First-principles data

Within rev-vdW-DF2, BiGe$_{2}$SbTe$_{5}$ (P3m1, trigonal) is found to have a directionally averaged hole effective mass (harmonic mean) of 0.061 mₑ.